Computed values

[r²SCAN+U] MnAl2GeO6 [R3, No. 146]: density = 4.93 g/cm³, energy above competing phases = 68 meV/atom
[r²SCAN] ZrW2N4 [Pbcn, No. 60]: density = 10.75 g/cm³, energy above competing phases = -167 meV/atom, cohesive energy = 6.95 eV/atom
[r²SCAN+U] CuBO3 [Pnma, No. 62]: density = 3.21 g/cm³, energy above competing phases = 204 meV/atom
[r²SCAN+rVV10] Li2Sr3Ge3 [Cmcm, No. 63]: density = 4.10 g/cm³, energy above competing phases = 43 meV/atom, cohesive energy = 3.23 eV/atom, states at Fermi level = 0.42 per eV per atom